According to LDA, wurtzite Ga0.75Sc0.25N with Gd on 4.17% of the cation sites (stress-free, one quasi-random Ga34Sc12Gd2N48 cell) (remark: not checked against measurements) has an electromechanical coupling kt² of 9.6 %.

According to LDA, wurtzite-structure GaN containing 4.17 at.% zinc and 4.17 at.% silicon relative to total cations (fully relaxed Ga44Zn2Si2N48 supercell, one special quasi-random structure) (remark: not checked against measurements) has an electromechanical coupling kt² of 1.7 %.

According to r2SCAN+rVV10, wurtzite AlN with Zn on 4.17% of the cation sites and O on 4.17% of the anion sites (stress-free, one quasi-random Al46Zn2N46O2 cell) (remark: this method missed its lab check) has an electromechanical coupling kt² of 6.7 %.

According to r2SCAN+rVV10, wurtzite GaN with Y on 8.33% of the cation sites ((0001) film at +3% biaxial strain, one quasi-random Ga44Y4N48 cell) (remark: not checked against measurements) has an electromechanical coupling kt² of 7.0 %.

At the r²SCAN level, wurtzite-structure AlN containing 8.33 at.% zinc and 8.33 at.% tin relative to total cations (fully relaxed Al40Zn4Sn4N48 supercell, one special quasi-random structure) (remark: the same calculation in r2SCAN+rVV10 missed its lab check) shows an electromechanical coupling kt² of 6.6 %.

According to r²SCAN, wurtzite GaN co-doped with Zn on 8.33% of cation sites and O on 8.33% of anion sites (fully relaxed Ga44Zn4N44O4 supercell, one special quasi-random structure) (remark: not checked against measurements) has an electromechanical coupling kt² of 1.6 %.

At the HSE level, wurtzite Al0.67Sc0.33N with Si on 6.25% of the cation sites and compensating vacancies on 2.08% of the cation sites (stress-free, one quasi-random Al28Sc16Si3N48 cell) (remark: the same calculation in r2SCAN+rVV10 missed its lab check) shows an electromechanical coupling kt² of 19.6 %.

According to LDA, wurtzite GaN containing 16.7 at.% lutetium relative to total cations (fully relaxed Ga40Lu8N48 supercell, one special quasi-random structure) (remark: not checked against measurements) has an electromechanical coupling kt² of 4.9 %.